{"formula": "AlSe", "case": "two-dimensional structure", "xc": "PBEsol", "VBM depth below vacuum [eV]": 5.14}